Calculations on Te_{Se} (site 4 of 4) in Ga3Se2S [P3m1, trigonal] (1 in 12) with r²SCAN+D3(BJ) yield a substitutional energy of 0.75 eV.
With r²SCAN+D3(BJ), we obtain for neutral Ar_{i} in BaIrAlO6 [P312, trigonal] (54-atom cell, from the pure elements) a formation enthalpy of 2.17 eV.